First-principles data

| compound | case | functional | remark | calculated smallest direct gap [eV] |
|---|---|---|---|---|
| O1-NiO2 | uniaxial strain ε = +1.5% along [0001] | optB86b-vdW | doubtful: it relaxed to a cell whose proportions differ from the given one's by over 8% | 1.014 |